First-principles data

1. AlN, interstitial hydrogen adjacent to a vacant aluminum site, charge +1, spin 3/2, about Cs symmetry, nucleus: Al with 4 N at 1.87 to 1.88 Å, 1.88 Å from the atom with the most spin, mean of 2 alike, the higher in isotropic coupling's size of 2 such: r²SCAN on HSE06 geometries (remark: a state with opposed spins is lower; the ground state is unsure; the sign means little, as η is near 1) quadrupole coupling eQVzz/h of ²⁷Al 2.75 MHz
2. SiH₂F₂* on Si-terminated NbSi₂(101̄2): detailed balance with unit sticking on optB88-vdW//rev-vdW-DF2 (remark: the same calculation in rev-vdW-DF2 missed its lab check on binding energies; some starts fell apart, so it may be short-lived) log10 of the desorption rate constant in s⁻¹ (200 °C) 9.7, log10 of the desorption rate constant in s⁻¹ (300 °C) 11.0, log10 of the desorption rate constant in s⁻¹ (400 °C) 11.8
3. amorphous InGaZnO₄ (a-InGaZnO₄), O atom (neighbours Zn at 2.05 Å (which has 4 O), In at 2.14 Å (5 O), In at 2.17 Å (6 O), In at 2.43 Å (5 O); 2.58 Å from the defect) at an O vacancy (charge +1; the missing O was bonded to 1 In, 1 Ga and 1 Zn; nearest metals In at 1.9 Å, Zn at 2.1 Å, Ga at 2.3 Å, In at 3.0 Å and In at 3.4 Å): LAK on r²SCAN geometries (remark: not checked against measurements; a learned potential made the glass; it may ionize in a larger cell; this form is never the stable one in HSE06) isotropic ¹⁷O hyperfine coupling -56.3 MHz, principal ¹⁷O hyperfine value (smallest in size) -46.7 MHz, principal ¹⁷O hyperfine value (middle in size) -47.4 MHz, principal ¹⁷O hyperfine value (largest in size) -75.0 MHz
4. the reaction Rh(CH2CHCH2)3* → Rh(CH2CHCH2)2(CH2CHCH)* + H* on Rh(211): r²SCAN+rVV10//rev-vdW-DF2 (remark: the same calculation in rev-vdW-DF2 missed its lab check; it probably has a faster way to split; the slab's lower magnetic state isn't used) activation barrier from the adsorbed reactant 0.53 eV, energy of the transition state relative to the gas-phase reactant -4.45 eV
5. bare (110) face of tungsten, MoF6 adsorbed on a full inhibitor layer of acetylacetone (enol) (bound by Hacac → C5H7O2* + ½ H2; 2.7 per nm²), 1.48 nm² cell: optB88-vdW//r²SCAN+rVV10 (remark: not checked against measurements; it binds more strongly between the inhibitors; the adsorbed precursor is ionized, so this holds only at about one per cell) molecular adsorption energy (negative if bound) -1.37 eV
6. zinc-blende Ge₀.₅Si₀.₅, substitutional aluminum impurity at the germanium site, ordered model, charge -1, no free-carrier scattering, 1e20 defects/cm³: r²SCAN + T-matrix and Boltzmann transport (remark: this method missed its lab check on dopants that give free carriers; the real, disordered material conducts heat much less well) lattice thermal conductivity at 300 K (with only the defect's mass change) 92.6 W/(m K), lattice thermal conductivity at 300 K (with only the defect's force-constant change) 100 W/(m K)
7. reaction Ru(dmpd)2(g) + 28 H2O(g) → Ru(s) + 14 CO2(g) + 39 H2(g), dmpd: 2,4-dimethylpentadienyl: optB88-vdW//rev-vdW-DF2 (remark: this method missed its lab check, putting depositions too far uphill) electronic reaction energy 12.26 eV, reaction free energy with each gas at 1 bar (200 °C) -7.11 eV, reaction free energy with each gas at 1 bar (300 °C) -9.71 eV, reaction free energy with each gas at 1 bar (400 °C) -12.40 eV
8. amorphous SiO₂ with 4.1 OH groups/nm², N atom (bonded to 2 C and Zr; one of 3 alike) of intact adsorbed Zr(NMe2)4, coverage 0.69 per nm²: PBEsol ΔSCF on r²SCAN+rVV10 geometries (remark: its lab check passed, but had no case like this; one small patch, and a learned potential made the glass; the surface is metastable, as it has a lower form; at best metastable, as a reacted form is lower) core-level N 1s binding energy (from the vacuum level of the adsorbate-free surface, calibrated to one measured line) 402.95 eV
9. AlSb, interstitial zinc: HSE (remark: a lower state may be missing; this method missed its lab check on levels) zero phonon line (electron capture at charge +1) 1.14 eV, relaxation energy (electron capture at charge +1) 0.07 eV, emission peak if radiative (electron capture at charge +1) 1.07 eV, emission width at 300 K (electron capture at charge +1) 0.14 eV
10. Al vacancy defect on the CsCl-type RhAl(211) surface terminated by both Al and Rh atoms, ideal cut: PBEsol + transition-state theory with r²SCAN vibrations (remark: the same calculation in r2SCAN missed its lab check on pure metals' adatoms; this ideal face wouldn't be stable in equilibrium) log10 of the defect's own diffusion coefficient in cm²/s at 300 °C (along [01-1]) -16.2, log10 of the surface mass-transport diffusivity δD in cm³/s at 100 °C (along [01-1], stoichiometric crystal) -48.6, log10 of the surface mass-transport diffusivity δD in cm³/s at 300 °C (along [01-1], stoichiometric crystal) -34.8, log10 of the surface mass-transport diffusivity δD in cm³/s at 400 °C (along [01-1], stoichiometric crystal) -31.0
11. 4H-SiC (space group P63mc), Zn on C's site, 4H polytype, hexagonal (h) C site, charge +1, 3 unpaired electrons, no free-carrier scattering, 1e20 defects/cm³: PBEsol (partly with r²SCAN force constants) + T-matrix and Boltzmann transport (remark: the same calculation in r2SCAN missed its lab check on dopants that give free carriers; the defect's scattering is probably a little low; leaves out scattering by the defect's spin or reorientation; from a small supercell, whose images affect the defect strongly) mean phonon-defect scattering rate (2 THz) 1.1 ns⁻¹, mean phonon-defect scattering rate (3 THz) 20 ns⁻¹, mean phonon-defect scattering rate (4 THz) 540 ns⁻¹, mean phonon-defect scattering rate (6 THz) 55 ns⁻¹, mean phonon-defect scattering rate (8 THz) 120 ns⁻¹, mean phonon-defect scattering rate (12 THz) 130 ns⁻¹
12. W2C (space group P-31m), Ag on C's site, the lowest of the inequivalent sites: PBEsol on r²SCAN geometries (remark: not checked against measurements) solution energy (against bulk Ag and diamond) 6.29 eV
13. fluorinated monoclinic HfO2(001), with 7.6 bridging F per nm², recoil ejection of F from the surface, kick along the outward normal to the F atom, which has 2 F-Hf bonds to the surface and is outermost, 1.06 nm² cell at 0 K, one trajectory after a recoil of 8.735 eV: r²SCAN molecular dynamics (remark: the fragment may still share charge with the slab where its flight was stopped) magnetic moment within the F's atomic spheres (at 55.83 fs) 0.34 μB
14. non-crystalline In–Ga–Zn oxide with [In]:[Ga]:[Zn] = 1:3:2, In atom (bonded to 5 O and 1 H; to 5 O without the defect; 1.98 Å from the defect) at an O vacancy holding one H (charge -1; as H on metal; the missing O was bonded to 2 In, 1 Ga and 1 Zn; nearest metals In at 2.0 Å, In at 2.2 Å, Ga at 2.2 Å, Zn at 2.3 Å and Ga at 3.5 Å): r²SCAN (remark: such values missed their lab check, which had only other elements; a learned potential made the glass; metals trap two of the electrons, and in HSE06 such forms are almost never as stable as charge +1) quadrupole coupling C_Q of ¹¹⁵In 115 MHz, field-gradient asymmetry η 0.14
15. a-In-Ga-Zn-O (In:Ga:Zn = 2:3:1) containing an H_i defect, 174-atom sample no. 4: r²SCAN + transition-state theory (remark: a learned potential made the glass; the activation energy is too high, to judge by measurements) log10 of the defect's diffusivity in cm²/s (charge +1, at 100 °C) -19.4, log10 of the defect's diffusivity in cm²/s (charge +1, at 200 °C) -15.7, log10 of the defect's diffusivity in cm²/s (charge +1, at 300 °C) -13.4, log10 of the defect's diffusivity in cm²/s (charge +1, at 400 °C) -11.6
16. the aqueous cleavage of the Si-O bond of Si(OSiH3)2(CH3)-OSiH3 (a cluster model of a low-k organosilicate) by H2SO4, 3 further explicit waters, etchant at 1 mol/L, its parts already together, associative path: r²SCAN-D4/SMD//B3LYP-D4 (remark: this method missed its lab check) Gibbs energy barrier at 25 °C (largest rise from the reactants or any minimum reached first) 87.8 kJ/mol, log10 of the Eyring rate per bond in s⁻¹ (25 °C, 1 mol/L of preassociated etchant) -2.6
17. reaction [Ba(H₂O)₉]²⁺ + Cl⁻ ⇌ [BaCl(H₂O)₇]⁺ + 2 H₂O in aqueous solution: r²SCAN-D4/SMD//B3LYP-D4 with no outer waters (remark: the same calculation in ωB97M-V/SMD missed its lab check; the method's mean absolute error on like measurements is 8.8 log units) log10 of the binding constant at 25 °C 4.7
18. wurtzite AlN with 25% Mg and 12.5% V on the cation sublattice, stress-free, one quasi-random Al30Mg12V6N48 cell: r²SCAN (remark: the same calculation in r2SCAN+rVV10 missed its lab check; the gap is narrow, which makes responses unsure) optical permittivity perpendicular to c 5.28, optical permittivity along c 5.93
19. orthorhombic PtF₄ (space group Fdd2, #43): r²SCAN+rVV10//rev-vdW-DF2 (remark: not checked against measurements; has imaginary modes) harmonic free energy of formation at 200 °C (from solid Pt and F2 gas at 1 bar) -1.125 eV/atom, harmonic free energy of formation at 300 °C (from solid Pt and F2 gas at 1 bar) -1.060 eV/atom, harmonic free energy of formation at 400 °C (from solid Pt and F2 gas at 1 bar) -0.996 eV/atom
20. cubic GaSb (space group F4̄3m, #216), slip by 1/2[1-10] on (111), in the shuffle set, with 10×10²⁰ free electrons per cm³: LDA on r²SCAN geometries (remark: not checked against measurements) unstable stacking fault energy (relaxed only along the normal) 673 mJ/m²
21. gas-phase reaction IrCl(CO)3 → IrCl(CO)2 + CO: ωB97M(2)//PBE0-D3(BJ) (remark: not checked against measurements) reaction enthalpy at 298 K 146.9 kJ/mol
22. interstitial F in amorphous In-Zn-O with an In/Zn atomic ratio of 1/3, Fermi level at the conduction band minimum, against ½F2: HSE (remark: a learned potential made the glass; not checked against measurements) standard deviation over sites of the formation energy (charge -1) 0.20 eV
23. Hf₀.₅Zr₀.₅O₂/SiO₂ bilayer on (001) silicon, O atom (bonded to 3 Zr at 2.12 to 2.35 Å and 1 Hf at 2.19 Å; 4.0 Å into the amorphous Hf0.5Zr0.5O2 from the SiO2/Hf0.5Zr0.5O2 interface nearest the channel's upper face) in a stack: HSE (remark: one small model of the interface) intrinsic-atomic-orbital (IAO) charge of O (ground state) -0.80 e
24. otherwise H-covered Si(001)-2×1 with rebonded SB steps, reaction Ga(CH3)3(g) → Ga(CH3)2* + CH3* (dissociative adsorption) at the two atoms of the upper terrace's last dimer (bare Si and bare Si), 4.73 nm² cell: r²SCAN+rVV10 (remark: a bare dimer is flat rather than buckled in some state) zero-point correction to the adsorption energy before reaction 0.02 eV, zero-point correction to the reaction energy (from the separated reactants to the product) 0.07 eV
25. a 4-layer stack of BN in Ab Bc Cb Ba stacking, sites lettered from the bottom, anions in capitals: DFT-LDA (remark: not checked against measurements) spacing between the facing atomic planes of layers 1 and 2 (from the bottom) 3.228 Å, spacing between the facing atomic planes of layers 2 and 3 (from the bottom) 3.254 Å, spacing between the facing atomic planes of layers 3 and 4 (from the bottom) 3.223 Å
26. MoI₄(g) + 4/3 BH₃(g) → Mo(s) + 4/3 BI₃(g) + 2 H₂(g): ωB97M-V with measured sublimation enthalpies (remark: this method missed its lab check) reaction enthalpy at 298 K -2.25 eV
27. the reaction Mo(NH3)F3* → MoF3* + NH3* on Mo/N-terminated β-Mo2N(001): harmonic transition-state theory on RPBE//rev-vdW-DF2 (remark: the program warned about an electronic state) log10 of the backward rate constant in s⁻¹ (300 °C, per site at unit coverages) 3.4
28. a-In-Zn-O (cation ratio In:Zn = 2:1), O atom (neighbours Zn at 1.92 Å (which has 4 O), In at 2.07 Å (5 O), In at 2.10 Å (6 O), In at 2.42 Å (6 O); 1.86 Å from the defect) at an O vacancy (charge +2; the missing O was bonded to 3 In and 1 Zn; nearest metals Zn at 1.9 Å, In at 2.3 Å, In at 2.6 Å, In at 2.7 Å and In at 3.2 Å): HSE06 ΔSCF on r²SCAN geometries (remark: not checked against measurements; a learned potential made the glass; without the cell's charged background, about 0.2 eV higher per unit of positive charge) core-level O 1s binding-energy shift (relative to its element's mean in the defect-free film) 0.81 eV
29. elementary step AlH₃Cl* → AlH₃* + Cl* on the Al-terminated (110) surface of γ-TiAl: harmonic transition-state theory on RPBE//rev-vdW-DF2 (remark: a bond is so stretched that an adsorbate may be little more than its pieces; the saddle has no imaginary mode on a rigid slab) log10 of the forward rate constant in s⁻¹ (200 °C) 4.4, log10 of the forward rate constant in s⁻¹ (300 °C) 5.9, log10 of the forward rate constant in s⁻¹ (400 °C) 6.9
30. rutile GeO2 (space group P42/mnm), Hf on Ge's site, in its lowest form at each charge: DD-r²SCAN (remark: not checked against measurements) relaxation volume (charge 0) 10.3 Å³, slope of the formation energy with tensile biaxial strain in the (001) plane (charge 0) -180 meV/%, slope of the formation energy with tensile strain under uniaxial stress along [100] (charge 0) -47 meV/%
31. CrBr + Br⁺ dissociation channel of isolated CrBr₂⁺: ωB97M-V//ωB97X-D3(BJ) (remark: not checked against measurements) dissociation energy at 0 K 5.23 eV
32. a free-standing (110) film of 10 cation layers cut from rock salt (Fm-3m) MgO, 2×2 cell, with 1 × (O replaced by 2 Cl) on each face per 50 Å² cell: r²SCAN+rVV10 (remark: not checked against measurements; the k-mesh can miss a band edge) electron affinity (from the bulk band edge, mean of both faces) 1.33 eV